LaNiO2 (P4/mmm), -2% biaxial strain in the (100) plane by HSE (remark: doubtful) -> lowest optical-branch frequency at the BZ center (negative for an imaginary mode) -121.9 cm⁻¹
S (Cmme), at 4 GPa by rVV10 -> lowest optical-branch frequency at the BZ center (negative for an imaginary mode) 109.3 cm⁻¹